Calculated properties

Crystal, Space group, System, Method, Remark, Result
NiVO4, C2/c, "(110) surface, 9.0 Å film", HSE06, -, IP 9.08 eV
Mg3PtPd, Cmcm, -, optPBE-vdW, doubtful: it includes the strain energy of another functional's geometry, E_form -0.69 eV/atom
Br4HgTl2, C2/m, "(001) surface plane, t_film = 7.4 Å", HSE06, -, specific surface energy 0.03 J m-2
CuPtTaZn, F-43m, "(110) surface plane, t_film = 17.4 Å", OFR2, -, computed bandgap 0.00 eV
InNa3Sb2, P2_1/c, -, r²SCAN, -, lattice constant a 10.40 Å; b-axis length 7.959 Å; c 16.61 Å; lattice parameter β (conventional cell) 92.64 degrees
PtSeTe, P2_1/m, "(010) surface plane, t_film = 5.9 Å", GGA-PBEsol, doubtful, "near-Fermi-level density of states (DOS, window half-width ≈ 0.2 eV) 0.459 states/eV per atom"
zircon O4ScV, -, -, GGA-PBEsol, -, E_form -2.97 eV/atom
GaLaRh, P4/nmm, "(100) surface plane, t_film = 6.4 Å", r2SCAN+D3(BJ)+SOC, -, "near-Fermi-level density of states (DOS, window half-width ≈ 0.2 eV) 0.687 states/eV per atom"